First-principles data

zinc-blende SiGe (F-43m), interstitial F, an ordered alloy, net spin 0 μB at charge +1 and 1 μB at charge 0 | DD-r2SCAN + one-dimensional multiphonon theory with HSE06 coupling (remark: the same atoms are lower as another defect; one charge is never the lowest (negative U); from an extrapolated curve; near or past the s-wave limit, so it only shows fast capture; such values missed their lab check badly, and real capture can be far faster) | direct non-radiative multiphonon capture cross-section for electrons at 300 K, defect initially in charge state +1: 1.9e-13 cm²